{"formula": "MoRuCoSi3", "sg": "R3m", "xc": "r2SCAN+rVV10", "average DOS within approximately ±0.4 eV of the Fermi level [states/eV per atom]": 0.332}
{"formula": "W-Pd compound WPd3", "case": "slab cut parallel to the (100) plane, about 9 Å thick ({0001} on the underlying hexagonal axes)", "xc": "HSE", "average DOS within approximately ±0.2 eV of the Fermi level [states/eV per atom]": 0.574}
{"formula": "La2HfZrPt2", "sg": "Ibam", "case": "(001) surface, 7.0 Å film", "xc": "GGA-PBEsol", "specific surface energy [J m⁻²]": 1.45}
{"formula": "MgHg2Te3 (magnesium mercury telluride)", "sg": "#36", "case": "(100)-oriented surface, 13.7 Å film", "xc": "MACE-MPA-0 (machine-learned potential)", "specific surface energy [J m⁻²]": 0.06}
{"formula": "MgCd3Zn2S6 (magnesium cadmium zinc sulfide)", "sg": "#157", "xc": "EV93", "average electron effective mass [m₀]": 0.23}
{"formula": "CrPt5", "sg": "Cmmm", "case": "(010) surface, 5.8 Å film", "xc": "HSE", "remark": "doubtful: it includes the strain energy of another functional's geometry", "specific surface energy [J m⁻²]": 1.79}
{"formula": "(11-20) ordered Mg0.5Cd0.5S0.5Te0.5 surface", "sg": "#160", "case": "4.3 Å film", "xc": "HSE", "E_vac − E_VBM [eV]": 6.48}
{"formula": "MnFeB8", "sg": "P2/m", "xc": "HSE", "enthalpy of formation [eV/atom]": 0.01}
{"formula": "AgRhF4", "sg": "P21/c", "case": "Pd substituting for Rh, 1 in 4", "xc": "GGA-PBEsol", "total spin moment ms of the cell [Bohr magnetons]": 1, "max. atomic spin moment ms [Bohr magnetons]": 0.538}
{"formula": "MgBeSe2 (magnesium beryllium selenide)", "sg": "#122", "xc": "LDA", "remark": "doubtful: it includes the strain energy of another functional's geometry", "enthalpy of formation [eV/atom]": -0.99}
{"formula": "(100) BeGeN2 surface", "sg": "#33", "case": "7.7 Å film", "xc": "HSE", "mean nearest-neighbor separation [Å]": 1.690, "distance between the top and bottom atomic planes of the slab [Å]": 5.970, "minimum atomic pair distance r_min [Å]": 1.563}
{"formula": "(100) tetragonal AgCsCl2 surface", "case": "9.9 Å film", "xc": "LDA", "specific surface energy [J m⁻²]": 0.31}
{"formula": "zinc-blende CdTe", "sg": "F-43m", "case": "Nb substituting for Cd, 25% Nb", "xc": "r²SCAN", "lattice parameter a [Å]": 6.558, "doped-site bond distance d_avg, averaged over the 4 nearest neighbours [Å]": 2.783, "relative change in mean atomic volume [%]": 0.000}
{"formula": "BaCrO4", "sg": "I41/a", "case": "W substituting for Cr, 1 in 10", "xc": "GGA-PBEsol", "remark": "doubtful: two programs disagree under PBEsol", "ΔE_sub [eV]": -1.31}
{"formula": "Pb2SnSTe2", "sg": "P3m1", "case": "Cl substituting for Te (next to 6 Pb), 1 in 8", "xc": "HSE", "remark": "doubtful: the cells may differ in a second way, such as a distortion that only some of them made, so their differences needn't come from the stated change", "calculated maximum bandgap in the neighbourhood of the Fermi energy [eV]": 0.569, "calculated gap between the highest occupied and lowest unoccupied levels [eV]": 0.000}
{"formula": "zinc-blende GaP", "case": "Ta replacing Ga (TaGa), 1 in 16", "xc": "SCAN+rVV10", "calculated maximum bandgap in the neighbourhood of the Fermi energy [eV]": 0.798, "calculated gap between the highest occupied and lowest unoccupied levels [eV]": 0.515, "lab value": "undoped GaP (zincblende, F-43m): band gap 2.3 eV (300 K)"}
{"formula": "Sr-Pd-Sn compound SrPdSn", "sg": "#189", "xc": "HSE", "mean atomic volume [Å³ per atom]": 24.6}
{"formula": "Ti-Ni-Al compound Ti4NiAl7", "sg": "#71", "case": "neutral B interstitial defect (B_i), 36-atom cell", "xc": "r²SCAN", "average DOS within approximately ±0.4 eV of the Fermi level [states/eV per atom]": 0.487}
{"formula": "TeAsCl", "sg": "P3m1", "case": "sheet, 2 layers", "xc": "r2SCAN+D3(BJ)", "average electron effective mass [m₀]": 0.21}
{"formula": "CaLa2Se4", "sg": "P2/m", "xc": "HSE", "calculated maximum bandgap in the neighbourhood of the Fermi energy [eV]": 2.034, "calculated gap between the highest occupied and lowest unoccupied levels [eV]": 2.034}
{"formula": "Mn-Ni compound MnNi2", "case": "slab cut parallel to the (001) plane, about 11 Å thick ({100} on the underlying cubic axes)", "xc": "PBEsol+DMFT", "long-time d-shell moment in the paramagnet (maximum over sites) [Bohr magnetons]": 3.834, "highest instantaneous on-site magnetic moment of the d electrons [Bohr magnetons]": 3.930}
{"formula": "Mg-La-Pd compound Mg2LaPd", "sg": "#63", "case": "(010)-oriented surface, 10.4 Å film", "xc": "GGA-PBEsol", "calculated E_gap [eV]": 0.00}
{"formula": "Sr3Al2O6 (strontium aluminum oxide)", "sg": "#139", "xc": "rigid-ion Morse (force field)", "c44 [GPa]": 51.04, "Poisson's ratio (Hill)": 0.364, "aggregate compressional wave velocity VP [km s⁻¹]": 5.926, "transverse elastic wave velocity in the polycrystal [km s⁻¹]": 2.739, "Debye temperature derived from elastic moduli [K]": 390.1}
{"formula": "(010) ordered Cd0.75Zn0.25Se0.75Te0.25 surface", "sg": "#8", "case": "10.7 Å film", "xc": "PET-OMat-S (machine-learned potential)", "specific surface energy [J m⁻²]": 0.18}
{"formula": "Sc-Hf-Ga compound ScHfGa6", "sg": "#123", "case": "neutral vacancy on the Ga sublattice (VGa) (next to 8 Ga, 2 Hf and 2 Sc), 32-atom cell, from the pure elements", "xc": "HSE", "remark": "doubtful: it includes the strain energy of another functional's geometry", "formation enthalpy [eV]": 0.47}
{"formula": "Sc-Zr-Ag compound Sc2Zr2Ag", "sg": "#139", "case": "neutral vacancy on the Ag sublattice (VAg), 25-atom cell", "xc": "GGA-PBEsol", "average DOS within approximately ±0.4 eV of the Fermi level [states/eV per atom]": 1.272}
{"formula": "Nb2HfSi2C5", "sg": "#8", "case": "vanadium replacing Nb (site 1 of 2), 1 in 6", "xc": "r2SCAN+rVV10+SOC", "average DOS within approximately ±0.4 eV of the Fermi level [states/eV per atom]": 0.328}
{"formula": "Cd2ZnS2Se", "sg": "P1", "case": "Hg substituting for Cd (site 4 of 4), 1 in 8", "xc": "HISS", "calculated maximum bandgap in the neighbourhood of the Fermi energy [eV]": 2.128, "calculated gap between the highest occupied and lowest unoccupied levels [eV]": 2.128}
{"formula": "Ge3N4", "sg": "#141", "case": "B replacing Ge (BGe) (4-fold site), 1 in 12", "xc": "r²SCAN", "lattice parameter a [Å]": 5.737, "c [Å]": 8.164, "doped-site bond distance d_avg, averaged over the 4 nearest neighbours [Å]": 1.714, "relative change in mean atomic volume [%]": -3.365}
{"formula": "YMoO4 (yttrium molybdenum oxide)", "sg": "#141", "xc": "GGA-PBEsol", "mean atomic volume [Å³ per atom]": 14.1}
{"formula": "(100) CuAsSe2 surface", "sg": "#33", "case": "3.8 Å film", "xc": "LDA", "E_vac − E_VBM [eV]": 5.25}
{"formula": "Li2AgTlCl6", "sg": "R3", "case": "Sn substituting for Tl, 1 in 4", "xc": "GGA-PBEsol", "ΔE_sub [eV]": -0.76}